| compound | space group | system | method | remark | result |
|---|---|---|---|---|---|
| ZrC | Fm-3m | B trapped at a vacancy of Zr, B next to 4 C, host C displaced off the lattice sites | r2SCAN | - | closest B-C contact 1.67 angstrom; off-centre distance of boron from the closest ideal zirconium site (vacated) 0.85 angstrom; separation between the boron atom and the closest vacant carbon lattice site 2.9 angstrom |
| a shorted capacitor of polar (Pca21) Hf0.5Zr0.5O2 (001) between O-ended IrO2(100) electrodes | - | 8 cation planes thick, ordered alloy, rutile IrO2 strained to fit the film, abrupt single-domain model, polarization counted from cubic fluorite, with 1 O removed for each outermost cation at its top interface, polarized away from the top interface | r²SCAN+rVV10 | not checked against measurements; an electrode reconstructed | out-of-plane E-field in the film (negative if depolarizing) -5.0 MV/cm |